- Y4GaN5 (R-3m): MACE-MPA-0 (machine-learned potential) bulk modulus B 155 GPa
- Ti2CdSi (I4/mmm): PET-OMAD-S (machine-learned potential) bulk modulus B 121 GPa
- KMnSb (P4/nmm): PET-OMat-S (machine-learned potential) bulk modulus B 24 GPa
- Mg3CdZn2O6 (Pm): SevenNet-0 (machine-learned potential) bulk modulus B 113 GPa
- FeCoNi2Si8 (Cm): SevenNet-0 (machine-learned potential) bulk modulus B 144 GPa
- LaBiAl2O6 (P4/mmm): DFT (LDA) bulk modulus B 220 GPa
- Ta3Co8Al (C2/m): EAM (force field) bulk modulus B 207 GPa
- ZrHf3O8 (P2/m): MACE-MPA-0 (machine-learned potential) bulk modulus B 205 GPa